First-principles data

Ta6CAsN4 in Pm, uniaxially strained by +3% along [100], zero transverse strain
functional: MACE-MPA-0 (machine-learned potential)
energy relative to the unstrained structure: 8.788 meV/atom
σ (uniaxial, tension positive): 7.117 GPa

V3Li3S5Se in Cm, +1.5% (001) biaxial strain
functional: PET-OMAD-S (machine-learned potential)
energy relative to the unstrained structure: 3.060 meV/atom
mean biaxial stress (tension positive): 2.193 GPa

barium aluminum silicide (Ba3Al2Si2) in Immm, +3% biaxial strain in (010), no Poisson relaxation
functional: PBEsol
remark: doubtful
energy relative to the unstrained structure: 14.21 meV/atom

Hf4TaC2N3 in R-3m, +2.4% (0001) biaxial strain
functional: PET-OMAD-S (machine-learned potential)
energy relative to the unstrained structure: 18.31 meV/atom
mean biaxial stress (tension positive): 10.30 GPa

GaAlPSb in Pmm2, -1% biaxial strain in the (010) plane
functional: LDA
energy relative to the unstrained structure: 2.192 meV/atom
mean biaxial stress (tension positive): -1.469 GPa

ordered CdS0.8Te0.2 in R3m, -0.75% axial strain in the [0001] direction
functional: SevenNet-0 (machine-learned potential)
energy relative to the unstrained structure: 0.266 meV/atom
σ (uniaxial, tension positive): -0.405 GPa

CdHgBr4 in P-4m2, +1.5% biaxial strain in the (001) plane, other dimensions held
functional: PBE+D3(BJ)
energy relative to the unstrained structure: 1.294 meV/atom
mean biaxial stress (tension positive): 0.517 GPa

bismuthinite (Bi2S3) in Pnma, +1.2% biaxial strain in the (001) plane
functional: PET-OMat-S+D3(BJ) (machine-learned potential)
energy relative to the unstrained structure: 1.941 meV/atom
mean biaxial stress (tension positive): 0.992 GPa

Co-Ag-Cu compound CoAg2Cu in Ama2, uniaxially strained by +2% along [010], zero transverse strain
functional: EAM (force field)
energy relative to the unstrained structure: 3.120 meV/atom
σ (uniaxial, tension positive): 3.276 GPa

MoTaAs2I2 in Cm, +2% axial strain in the [010] direction
functional: PBE+D3(BJ)
energy relative to the unstrained structure: 3.421 meV/atom
σ (uniaxial, tension positive): 2.445 GPa

inverse spinel magnesium orthostannate in Imma, applied [010]–[001] shear of +4.5%
functional: PBE+D3
energy relative to the unstrained structure: 7.120 meV/atom
shear component of the stress tensor: 4.185 GPa

TaIr3O8 in Cmmm, -2.25% uniaxial strain along [001], other dimensions held
functional: PBE
remark: doubtful
energy relative to the unstrained structure: 9.015 meV/atom